Computed values

trigonal Br9Rb3Sb2 [P-3m1]; r²SCAN+rVV10; net moment 0.00 μB/atom
tetragonal AsKMg [P4/nmm]; r²SCAN+rVV10; net moment 0.00 μB/atom
cubic MgO4Tl2 [Fd-3m]; DFT (r2SCAN); net moment 0.00 μB/atom
monoclinic F2H2Si [P21/c]; r²SCAN+D4; net moment 0.00 μB/atom
tetragonal F8Fe2K3 [I4/mmm]; DFT (r2SCAN); net moment 0.00 μB/atom
orthorhombic CaN2O3P2 [Pmc21]; DFT (PBE); net moment 0.00 μB/atom
Na2Ta6B3S6 [P-31m]; DFT (r2SCAN); net moment 0.00 μB/atom
orthorhombic CuS3ScSr [Cmcm]; r²SCAN+rVV10; net moment 0.00 μB/atom
monoclinic F8FeRh [C2/m]; DFT (r2SCAN); net moment 0.00 μB/atom
hexagonal As2Fe6Si [P-62m]; DFT (PBE); net moment 1.23 μB/atom
hexagonal Co2Fe3Ni9P7 [P-6]; DFT (PBEsol); net moment 0.12 μB/atom
orthorhombic Br3CdIn [Pnma]; r²SCAN+rVV10; net moment 0.00 μB/atom